With rev-vdW-DF2, we obtain for CH_ad → C_ad + H_ad on Al/Ru-terminated RuAl(110) (remark: not checked against measurements) a ΔE of reaction with adsorbates at infinite separation of -0.02 eV. Calculations on on-surface decomposition of Al(CH3CH(CH2)CH3)3I* to Al(CH3CH(CH2)CH3)3* and I* on Al/Cu-terminated η2-CuAl(001) (b < c < a convention) with rev-vdW-DF2 (remark: this method puts whole depositions too far uphill; a pose with a barely broken bond is lower) yield a ΔE of reaction with adsorbates at infinite separation of -0.34 eV. Calculations on the dissociation of adsorbed CH3 into adsorbed CH2 and H on Rh(211) with 7.5 preadsorbed CH3 per nm² (surface cell area 1.07 nm²) with optB88-vdW//rev-vdW-DF2 (remark: not checked against measurements; an adsorbed state may be short-lived) yield a ΔE of reaction with adsorbates at infinite separation of -0.18 eV. With r2SCAN+rVV10//rev-vdW-DF2, we obtain for the reaction CH3CH2I* → C2H5* + I* on Ir(111) precovered with 1.9 hfac per nm² (1.61 nm² cell, hfac: hexafluoroacetylacetonate) (remark: not checked against measurements) a ΔE of reaction with adsorbates at infinite separation of -1.20 eV. With r2SCAN+rVV10//rev-vdW-DF2, we obtain for CH3CCH2(a) → CH2CCH2(a) + H(a) on the Al-terminated (100) face of NiAl (remark: not checked against measurements) a ΔE of reaction with adsorbates at infinite separation of -0.47 eV. With r2SCAN+rVV10//rev-vdW-DF2, we obtain for the reaction CH3N(CH2)CH2* → CH3N(CH)CH2* + H* on Al-terminated Ni2Al3(10-11) (remark: not checked against measurements) a ΔE of reaction with adsorbates at infinite separation of 0.24 eV.